DFT results

amorphous HfO2 with 6.7 OH per nm², reaction OH* + BuSH → SBu* + H2O (BuSH = butanethiol), 1.19 nm² cell, gas at 10 Pa
functional: transition-state theory on ωB97M-V//r2SCAN+rVV10
remark: not checked against measurements; one patch of a glass that a learned potential made
Arrhenius activation energy of desorption of the gaseous product (250 °C): 0.90 eV
log10 of the rate constant of desorption of the gaseous product in s⁻¹ (250 °C): 7.8

methylated amorphous SiO2 as a model for SiOCH, with 2.8 Si–CH3 nm⁻² and 1.4 OH nm⁻², reaction C10H23Si* + H2 → C10H24Si + H* at a full inhibitor layer of (dimethylamino)dimethyl(octyl)silane (bound by SiMe2(nOct)(NMe2) + H* → SiC10H23* + C2H7N; 0.7 per nm²), cell footprint 1.45 nm², gas pressure set to 10 Pa
functional: transition-state theory on r2SCAN+rVV10
remark: this method missed its lab check on layers' densities and losses; one patch of a glass that a learned potential made; the slab may have a lower form
Arrhenius activation energy of desorption of the gaseous product (250 °C): 0.77 eV
log10 of the prefactor of desorption of the gaseous product in s⁻¹ (250 °C): 18.4
log10 of the rate constant of desorption of the gaseous product in s⁻¹ (250 °C): 11.0

(0001) surface of wurtzite CoO bearing 5.7 bridging OH groups per square nanometre, representing cobalt native oxide, reaction [C4H9O3P]H* + HfCl4 → [C4H9O3P]HfCl3* + HCl at a full inhibitor layer of butylphosphonic acid (bound by BuPO3H2 → PC4H10O3* + H*; 2.8 per nm²), cell footprint 1.40 nm², gas pressure set to 10 Pa
functional: transition-state theory on HSE06-D3(BJ)//r2SCAN+rVV10
remark: not checked against measurements; a chelated product may be lower; the rate leaves out the wait in a deeper state, so may be far too fast; with estimated vibrations
Arrhenius activation energy of desorption of the gaseous product (250 °C): 0.42 eV
log10 of the rate constant of desorption of the gaseous product in s⁻¹ (250 °C): 11.9

amorphous Si3N4 with 4.3 NH2 and 4.3 NH per nm², reaction CCTBA → Co2(CO)5(C6H10)* + CO (CCTBA = dicobalt hexacarbonyl tert-butylacetylene), 1.16 nm² cell, gas at 10 Pa
functional: transition-state theory on optB88-vdW//r2SCAN+rVV10
remark: not checked against measurements; a lower, reacted state exists; its edge-sharing tetrahedra may be unusually reactive; one patch of a glass that a learned potential made; the reference surface relaxed to a lower form; the slab has a lower form
Arrhenius activation energy of desorption of the gaseous product (250 °C): 0.22 eV
log10 of the rate constant of desorption of the gaseous product in s⁻¹ (250 °C): 11.9

amorphous Al2O3 with 7.2 × 10¹⁴ F atoms/cm², reaction Ru(PhEt)(Et-chd) → Ru(PhEt)* + Et-chd (Ru(PhEt)(Et-chd) = (1-ethyl-1,4-cyclohexadiene)(ethylbenzene)ruthenium), cell footprint 1.11 nm², gas pressure set to 10 Pa
functional: transition-state theory on rev-vdW-DF2//r2SCAN+rVV10
remark: not checked against measurements; one patch of a glass that a learned potential made; the slab has a lower form
Arrhenius activation energy of desorption of the gaseous product (250 °C): 0.35 eV
log10 of the rate constant of desorption of the gaseous product in s⁻¹ (250 °C): 13.0

TiN(111) fully covered by F atoms sitting where the next N layer would be, reaction F* + Hf(NEtMe)4 → NEtMe* + HfF(NEtMe)3 (Hf(NEtMe)4 = tetrakis(ethylmethylamido)hafnium), cell footprint 0.93 nm², gas pressure set to 10 Pa
functional: transition-state theory on optB88-vdW//r2SCAN+rVV10
remark: not checked against measurements
Arrhenius activation energy of desorption of the gaseous product (250 °C): 1.00 eV
log10 of the rate constant of desorption of the gaseous product in s⁻¹ (250 °C): 8.5